Simulation summary

## SrZnO2 (space group R-3m), (11-20) surface, 7.6 Å film
LDA results
electron affinity: 2.81 eV

## HNiOCl (space group No. 160), (010) face, 9.7 Å film
HISS results
electron affinity: 3.15 eV

## SrGeOSe2 (space group No. 19), (100) face, 7.0 Å film
HSE results
electron affinity: 2.75 eV

## silicon(IV) oxide (SiO2) (space group No. 155), (10-10) face, 4.6 Å film
HSE06@PBE results
electron affinity: 2.77 eV
lab value: SiO2 (amorphous): electron affinity 0.9 eV (298 K)